DFT results

MACE-MPA-0 (machine-learned potential) gives orthorhombic Mo3NbW in Fmm2, No. 42 (+2% (001) biaxial strain) a strain energy of 16.18 meV atom⁻¹ and an average in-plane stress (σ_xx + σ_yy)/2 (tensile > 0) of 7.649 GPa.
PET-MAD-S 1.6 (machine-learned potential) gives a two-dimensional crystal of In8SSe3Te4 (strained +3% along both in-plane axes) a strain energy of 12.15 meV atom⁻¹ and a mean in-plane 2D stress (positive = tensile) of 1.629 N/m.
optB88-vdW gives rhombohedral AgCl2Li in R-3m, No. 166 (uniaxial [1-100] strain of +0.8%) a strain energy of 0.121 meV atom⁻¹ and a uniaxial stress σ (positive in tension) of 0.208 GPa.
DFT-PBE gives rutile hafnium oxide (uniaxial [100] strain of +3.6%) a strain energy of 6.919 meV atom⁻¹ and a uniaxial stress σ (positive in tension) of 5.092 GPa.
DFT-PBE gives cubic perovskite rubidium zinc fluoride (+1% (111) biaxial strain) a strain energy of 1.118 meV atom⁻¹ and an average in-plane stress (σ_xx + σ_yy)/2 (tensile > 0) of 1.232 GPa.
PET-OMAD-S (machine-learned potential) predicts that a two-dimensional crystal of ZrTe2 (zirconium ditelluride) (strained +1.5% along both in-plane axes) has a strain energy of 2.683 meV atom⁻¹ and a mean in-plane 2D stress (positive = tensile) of 0.665 N/m.
DFT-PBE gives In4As3P in P-43m (+2.25% uniaxial strain along [001]) a strain energy of 1.915 meV atom⁻¹ and a uniaxial stress σ (positive in tension) of 1.095 GPa.
MACE-MPA-0 (machine-learned potential) predicts that orthorhombic AsB3Sb2 in Imm2, No. 44 (+1.5% (001) biaxial strain) has a strain energy of 3.547 meV atom⁻¹ and an average in-plane stress (σ_xx + σ_yy)/2 (tensile > 0) of 2.234 GPa.
DFT-r2SCAN predicts that cubic MnTe (manganese telluride) in Fm-3m, No. 225 (+1.5% (111) biaxial strain) (remark: not the ground state; doubtful: it includes the strain energy of another functional's geometry) has a strain energy of -16.75 meV atom⁻¹.
PET-OMat-S (machine-learned potential) predicts that monoclinic Ni4PtZn5 in C2/m, No. 12 (uniaxial [100] strain of +3%) has a strain energy of 3.720 meV atom⁻¹ and a uniaxial stress σ (positive in tension) of 3.127 GPa.
DFT-PBE predicts that cubic diamond (carbon) (uniaxial [001] strain of -1%) has a strain energy of 1.981 meV atom⁻¹ and a uniaxial stress σ (positive in tension) of -10.33 GPa.
RPBE predicts that zinc-blende indium antimonide in F-43m, No. 216 (uniaxial [111] strain of -0.8%) has a strain energy of 0.431 meV atom⁻¹ and a uniaxial stress σ (positive in tension) of -0.447 GPa.
PET-OMat-S (machine-learned potential) predicts that monoclinic AuCuPb4Sn4 in C2, No. 5 (+1% (001) biaxial strain) has a strain energy of 0.992 meV atom⁻¹ and an average in-plane stress (σ_xx + σ_yy)/2 (tensile > 0) of 0.568 GPa.
PET-OMAD-S (machine-learned potential) predicts that monoclinic Al2AsGa2P3 in Pm, No. 6 (uniaxial [100] strain of -1.6%) has a strain energy of 2.440 meV atom⁻¹ and a uniaxial stress σ (positive in tension) of -2.348 GPa.
GFN1-xTB (tight binding) predicts that wurtzite BAs in P63mc (+2% biaxial strain in the (0001) plane) has a strain energy of 12.88 meV atom⁻¹ and an average in-plane stress (σ_xx + σ_yy)/2 (tensile > 0) of 7.535 GPa.
SevenNet-0 (machine-learned potential) gives tetragonal ErNbO4 (erbium niobate) in I-4m2, No. 119 (+1.5% (001) biaxial strain) a strain energy of 4.718 meV atom⁻¹ and an average in-plane stress (σ_xx + σ_yy)/2 (tensile > 0) of 3.345 GPa.